We ran rSCAN on trigonal CoNiCuAl₂ (space group P3m1) (+1.5% [0001]/[11̄00] shear strain) and found that its mean density of states in a window of roughly ±0.2 eV centred on EF is 0.543 states/eV per atom. We ran N12 on tetragonal Nb₂PtNi (space group I4/mmm) and found that its mean density of states in a window of roughly ±0.2 eV centred on EF is 0.785 states/eV per atom and its average vF is 4.795 10⁵ m/s. When trigonal Ta₄NbMoC₃ (space group P3m1) is calculated with LDA (remark: doubtful: the k-mesh, or the interpolation on it, may be too coarse), the mean density of states in a window of roughly ±0.2 eV centred on EF is 0.323 states/eV per atom. When hexagonal LuAgSn (space group P6₃mc) is calculated with WC, the mean density of states in a window of roughly ±0.2 eV centred on EF is 0.164 states/eV per atom. We ran BEEF-vdW on IrPtGeSi (space group Pmn21) and found that its mean density of states in a window of roughly ±0.2 eV centred on EF is 0.162 states/eV per atom. We ran WC on orthorhombic Ca₂IrCuN₂ (space group Pmmm) and found that its mean density of states in a window of roughly ±0.2 eV centred on EF is 0.311 states/eV per atom. When tetragonal NiAu₃ (space group P4/mmm) (-4.5% biaxial (001) strain at constant perpendicular cell length) is calculated with r2SCAN, the mean density of states in a window of roughly ±0.2 eV centred on EF is 0.464 states/eV per atom, the average vF is 6.407 10⁵ m/s, the strain-induced change in total energy is 78.93 meV/atom and the mean in-plane stress (negative in compression) is -20.22 GPa. When orthorhombic IrNiGeSi (space group Pmn2₁) is calculated with LDA, the mean density of states in a window of roughly ±0.2 eV centred on EF is 0.185 states/eV per atom.